Computed values

## Co3Si2P4 [P2_1/c]
r2SCAN results
G-modulus: 119 GPa
Young's modulus of elasticity: 290 GPa

## Ti3O5 [C2/m]
r2SCAN+U results
G-modulus: 58 GPa
Young's modulus of elasticity: 153 GPa